At the SevenNet-l3i5 (machine-learned potential) level, CdGeAs2 (space group Pmn2_1) shows an energy relative to the ordered I-42d structure of 49.03 meV atom⁻¹.

At the DFT (LDA) level, GaAgS2 (space group P-4m2) (remark: doubtful: it includes the strain energy of another functional's geometry) shows an energy relative to the ordered I-42d structure of 30.18 meV atom⁻¹.

According to PET-MAD-S 1.6 (machine-learned potential), ZnSiP2 (space group Pmn21) has an energy relative to the ordered I-42d structure of 75.11 meV atom⁻¹.

At the LAK level, GaCuS2 (space group Amm2) (remark: doubtful: it includes the strain energy of another functional's geometry) shows an energy relative to the ordered I-42d structure of 107.7 meV atom⁻¹.

At the PET-OMAD-S (machine-learned potential) level, InAgS2 (space group Pmm2) shows an energy relative to the ordered I-42d structure of 9.350 meV atom⁻¹.

At the revPBE level, GaLiSe2 (space group Pmn2_1) (remark: doubtful: it includes the strain energy of another functional's geometry) shows an energy relative to the ordered I-42d structure of 76.28 meV atom⁻¹.

At the SevenNet-0+D3(BJ) (machine-learned potential) level, SnZnP2 (space group Fdd2) (ordered variant in I-4) shows an energy relative to the ordered I-42d structure of 0.000 meV atom⁻¹.

According to LAK, In2PAs (space group Ama2) (remark: doubtful: it includes the strain energy of another functional's geometry) has an energy relative to the ordered I-42d structure of 2.195 meV atom⁻¹.